{"formula": "Ni4HgSb", "sg": "C2/m", "xc": "DFT (r2SCAN)", "frequency of the lowest Γ-point optical mode (negative values denote imaginary frequencies) [cm-1]": -49.19}